First-principles data

formula, space group, case, method, net spin moment [μB per atom]
Hf2CoAl3, P63/mmc, -, r2SCAN, 0.29
TaNbCo₄, P6₃mc, -, HSE06, 1.53
Co₆AlGa, P4/mmm, biaxially strained by +1.5% in the (110) plane, r2SCAN, 1.19
TlMnBr3, Pm-3m, on the lattice of TlMnCl3, EV93, 0.00
V₂Ti₂O₇, Fd3̄m, in the unit cell of Al₂Ti₂O₇, PBEsol, 0.35
CrPt₂, I4/mmm, -, rSCAN, 0.00
ErTeBr, Pmmn, in the unit cell of ErSeBr, HSE06+D3(BJ), 1.00
MgMnF₆, Fm3̄m, "spin spiral, turn angle 90°", HSE12, 0.00